formula, symmetry, case, functional, remark, result
rhombohedral In₃Al₄As₇, "R3m, no. 160", -, vdW-DF-C09, -, CBM effective mass 0.06 mₑ
orthorhombic GaB₄N₄Sb, "Imm2, no. 44", -, optB88-vdW, -, calculated E_g 0.0 eV
orthorhombic W₄Mo, "Fmmm, no. 69", [010] axis strained uniaxially by +2.4%, HSE, -, density of states within about 0.2 eV of the Fermi energy 0.348 states/eV per atom; strain energy E_s 9.982 meV/atom; uniaxial stress (tension positive) 8.734 GPa
chalcopyrite CuAlTe₂, -, -0.8% (001) biaxial strain, PBEsol+D3, -, volume 26 Å^3/atom
TiNi6Cd, P4/mmm, -, PET-OMat-S (machine-learned potential), -, stiffness matrix element C44 93.77 GPa; VRH Poisson's ratio 0.324; polycrystalline P-wave velocity 5.403 km s⁻¹; transverse acoustic velocity v_T in polycrystalline form 2.756 km s⁻¹; Θ_D (elastic) 398.3 K
monoclinic NaLaSeS, "C2/m, no. 12", -, GGA-PBEsol, -, volume 26 Å^3/atom
rhombohedral YOsH₆, "R3̄m, no. 166", -, r2SCAN+SOC, -, magnetic moment per atom 0.1 μ_B/atom
cubic LiBC₄N₄, "P4̄3m, no. 215", -, GGA-PBEsol, -, formation energy from the elements 0.0 eV per atom
tetragonal Ca₄PSbO, "I4mm, no. 107", -, SevenNet-0 (machine-learned potential), -, bulk modulus K 49 GPa
half-Heusler TiPtGe, F-43m, +1.6% biaxial strain in the (001) plane, GW (G0W0@PBE), -, calculated minimum direct energy gap 1.973 eV
RbLi2O3, Imm2, -, vdW-DF2, -, m_h* (harmonic average over directions) 3.182 mₑ
tetragonal Ba₂MgTe₂F₂, "P4̄m2, no. 115", -, r²SCAN, without LO-TO splitting, top zone-centre optical mode 307 cm-1
cubic AlVO₄, "F4̄3m, no. 216", -, BLYP+U, -, CBM effective mass 3.61 mₑ
rhombohedral Cd₅SSe₃Te, "R3m, no. 160", -, PET-MAD-S 1.6 (machine-learned potential), -, formation energy from the elements -0.7 eV per atom
BSH, P21/m, on the lattice of BSF, LDA, without LO-TO splitting, top zone-centre optical mode 2534 cm-1
trigonal AlWCN, "P3m1, no. 156", -, GGA-PBEsol, -, bulk modulus K 221 GPa